Simulation summary

r2SCAN+rVV10//rev-vdW-DF2 predicts that the reaction Al(hfac)I2* → Al(hfac)I* + I* on Al-terminated θ-CuAl2(001) (hfac: hexafluoroacetylacetonate) (remark: this method puts whole depositions too far uphill; an adsorbate has partly split) has a reaction energy for separately adsorbed reactants and products of -0.28 eV.